an independent-particle absorption spectrum (r²SCAN, shifted to HSE06's gap) run on Ca2P2S6 (P21/c) finished: optical birefringence at 589 nm = 0.070, refractive index at 589 nm = 2.36, calculated energy of the absorption threshold above the fundamental gap = 0.13 eV
an independent-particle absorption spectrum (r²SCAN+rVV10, shifted to HSE06's gap) run on SnF3 (Fm-3m) finished: optical birefringence at 589 nm = 0.000, refractive index at 589 nm = 1.59, calculated energy of the absorption threshold above the fundamental gap = 0.56 eV
an independent-particle absorption spectrum (r²SCAN+rVV10, shifted to HSE06's gap) run on NaNbOF4 (Cc) finished: optical birefringence at 589 nm = 0.194, refractive index at 589 nm = 1.62, calculated energy of the absorption threshold above the fundamental gap = 0.02 eV
an independent-particle absorption spectrum (r²SCAN+rVV10, shifted to HSE06's gap) run on Ba2ZnN2 (I4/mmm) finished: optical birefringence at 589 nm = 0.399, refractive index at 589 nm = 2.76, calculated energy of the absorption threshold above the fundamental gap = 0.28 eV
an independent-particle absorption spectrum (r²SCAN+rVV10, shifted to HSE06's gap) run on TcOF5 (Pna2_1) finished: optical birefringence at 589 nm = 0.098, refractive index at 589 nm = 2.05, calculated energy of the absorption threshold above the fundamental gap = 0.03 eV
an independent-particle absorption spectrum (r²SCAN+rVV10, shifted to HSE06's gap) run on Sr2Ca2SbBr5 (Immm) finished: optical birefringence at 589 nm = 0.439, refractive index at 589 nm = 2.33, calculated energy of the absorption threshold above the fundamental gap = 0.02 eV
an independent-particle absorption spectrum (r²SCAN+rVV10, shifted to HSE06's gap) run on Si2P4O3F2 (P-1) finished: optical birefringence at 589 nm = 0.529, refractive index at 589 nm = 2.47, calculated energy of the absorption threshold above the fundamental gap = 0.04 eV
an independent-particle absorption spectrum (r²SCAN+rVV10, shifted to HSE06's gap) run on MgSnSeBr2 (Cmcm) finished: optical birefringence at 589 nm = 0.108, refractive index at 589 nm = 2.45, calculated energy of the absorption threshold above the fundamental gap = 0.08 eV
an independent-particle absorption spectrum (r²SCAN+rVV10, shifted to HSE06's gap) run on ZnInSbTe (Pmn2_1) finished: optical birefringence at 589 nm = 0.179, refractive index at 589 nm = 3.84, calculated energy of the absorption threshold above the fundamental gap = 0.20 eV
an independent-particle absorption spectrum (r²SCAN, shifted to HSE06's gap) run on K3Nb3O6(BO3)2 (P31m) finished: optical birefringence at 589 nm = 0.001, refractive index at 589 nm = 2.03, calculated energy of the absorption threshold above the fundamental gap = 0.64 eV
an independent-particle absorption spectrum (r²SCAN+rVV10, shifted to HSE06's gap) run on 2H-LiNbSe2 (P6_3/mmc) finished: optical birefringence at 589 nm = 1.906, refractive index at 589 nm = 4.87, calculated energy of the absorption threshold above the fundamental gap = 0.69 eV
an independent-particle absorption spectrum (r²SCAN+rVV10, shifted to HSE06's gap) run on NaCuS (P6_3/mmc) finished: optical birefringence at 589 nm = 0.495, refractive index at 589 nm = 2.53, calculated energy of the absorption threshold above the fundamental gap = 0.01 eV
an independent-particle absorption spectrum (r²SCAN, shifted to HSE06's gap) run on Hg3SnF6 (P2_1/c) finished: optical birefringence at 589 nm = 0.763, refractive index at 589 nm = 2.06, calculated energy of the absorption threshold above the fundamental gap = 0.10 eV
an independent-particle absorption spectrum (r²SCAN+rVV10, shifted to HSE06's gap) run on Mg2ZnBN3 (Pmmm) finished: optical birefringence at 589 nm = 0.262, refractive index at 589 nm = 2.06, calculated energy of the absorption threshold above the fundamental gap = 1.40 eV
an independent-particle absorption spectrum (r²SCAN, shifted to HSE06's gap) run on InBO2 (R-3m) finished: optical birefringence at 589 nm = 1.439, calculated energy of the absorption threshold above the fundamental gap = 0.00 eV
an independent-particle absorption spectrum (r²SCAN+rVV10, shifted to HSE06's gap) run on WO(P2O7) (C2/m) finished: optical birefringence at 589 nm = 0.107, refractive index at 589 nm = 1.91, calculated energy of the absorption threshold above the fundamental gap = 0.48 eV